Within r²SCAN+rVV10, the band of the free O-H stretch of hydrogen-bonded OH2 bonded to Mg (one mode per cell) at the reacting site before the step Mg-O-H* + HfCl4 → Mg-O-HfCl3* + HCl (earlier: MgCp2 binds at O-H and loses Cp as CpH, then H2O replaces the grafted group's Cp with OH, releasing CpH) on α-cristobalite SiO2(101) surface with 4.9 single silanol groups per nm² (cell area 1.6 nm²) (remark: not checked against measurements; other bonds also changed, which the equation doesn't show) is found to have an infrared intensity (per cell, field normal to the surface) of 37 km/mol.
Within HSE06-D3(BJ)//r²SCAN+rVV10, the reaction Hf(acnac)3* + Cl* → Hf vacancy + HfCl(acnac)3(g) (acnac = 4-iminopent-2-en-2-olate) at a top Hf atom (originally bonded to 4 O and 3 Cl) on Cl-terminated m-HfO2(-111) (9.2 Cl nm⁻²) (1.31 nm² surface cell) (remark: not checked against measurements; includes the strain of a crowded layer; may include a rearrangement of the surface) is found to have a desorption energy of the etch product of 2.66 eV.